excess Pt atom in non-crystalline HfO2, in the 0 charge state, mean over the most stable site of each cell by DFT (r2SCAN) (remark: this method missed its lab check; a learned potential made the glass) => nearest-neighbor distance of Pt 2.02 Å
Si (Fd-3m), platinum interstitial at the 90° Shockley partial, Burgers vector 1/6⟨112⟩, line along ⟨110⟩, glide plane (111), core structure: glide set, with the single-period reconstruction, one defect per 15.4 Å of line by DFT (r2SCAN) => nearest-neighbour distance of Pt in the bulk, charge state 0 2.40 Å, Löwdin charge of Pt in the bulk, charge state 0 0.32 e, relaxation volume in the bulk, charge state 0 14.0 Å³